## AlMe2(OiPr) adsorbed on GaN(0001), with NH2 on three in four of the top Ga atoms and NH3 on the rest, coverage 0.95 per nm², intact
r2SCAN+rVV10 results
remark: not checked against measurements; the slab has an unscreened polarization field; counts from the monomer, though the vapour can be largely dimers
adsorption energy (negative if bound): -1.54 eV

## reaction Ir(C2H4)2(Cp)* → Ir(cyclo[CCHCHCHCH])(C2H4)2* + H* on Al/Ir-terminated IrAl(110)
harmonic transition-state theory on RPBE//rev-vdW-DF2 results
remark: an adsorbate's ring lies on the surface, and has nearly left its metal
log10 of the backward rate constant in s⁻¹ (300 °C, per site at unit coverages): 3.3

## reaction Al(C2H5)2(Cp)* → Al(C2H5)(Cp)* + C2H5* on Al/Cu-terminated η2-CuAl(001) (axes b < c < a)
rev-vdW-DF2 results
remark: this method puts whole depositions too far uphill; an adsorbate's ring lies on the surface, and has nearly left its metal
reaction energy (each species adsorbed separately): -0.23 eV

## a shorted capacitor of polar (Pca21) HfO2 (001) between W(110) electrodes, 8 cation planes thick, bcc W strained to fit the film, abrupt single-domain model, polarization counted from cubic fluorite, with 1 O added for each outermost cation at its top interface, polarized away from the top interface
r2SCAN+rVV10 results
remark: the same calculation in HSE06 missed its lab check
electron barrier (interface that the polarization points away from): 2.14 eV
electron barrier (interface that the polarization points toward): 2.33 eV
hole barrier (interface that the polarization points away from): 2.83 eV
hole barrier (interface that the polarization points toward): 2.64 eV

## SiO2 on the polar faces of GaN, Si atom (bonded to 3 O at 1.58 to 1.60 Å and 1 F at 1.68 Å; bonded to the added F; 2.0 Å into the amorphous SiO2 from the interface at the Ga face (0001) of GaN) at an O vacancy with added F (charge +1; 1.0 Å into the amorphous SiO2 from the interface at the Ga face (0001) of GaN) in a stack
r2SCAN ΔSCF on HSE06 geometries results
remark: atoms' shifts narrowly missed their lab check; one small model of the interface; the frozen core made Si's shifts 12% too large in test molecules
core-level Si 2p binding-energy shift (relative to the same atom without the defect): 1.37 eV

## the gas-phase abstraction RuCl2(CO)3 + SiCl3 → RuCl(CO)3 + SiCl4
collision theory for hard spheres 5 Å across results
remark: not checked against measurements; no saddle was found, and the real rate may be far lower; one step's saddle wasn't found in DFT
log10 of an upper bound on the rate constant in cm³ molecule⁻¹ s⁻¹ (100 °C, high-pressure limit): -9.6
log10 of an upper bound on the rate constant in cm³ molecule⁻¹ s⁻¹ (200 °C, high-pressure limit): -9.6
log10 of an upper bound on the rate constant in cm³ molecule⁻¹ s⁻¹ (300 °C, high-pressure limit): -9.5
log10 of an upper bound on the rate constant in cm³ molecule⁻¹ s⁻¹ (400 °C, high-pressure limit): -9.5

## HfZrO4 (Cmmm), interstitial Ar
r²SCAN results
remark: the guest may have taken a host atom's site
Bader charge of the Ar atom (defect charge +2): -0.02 e

## Ta substituting for Al at the Σ3 (111)[1-10] symmetric tilt grain boundary in CsCl-type NiAl, substituting on the most open Al site, one solute atom per 0.57 nm²
r²SCAN results
remark: not checked against measurements
segregation energy from a substitutional site in bulk NiAl (negative if bound): -0.72 eV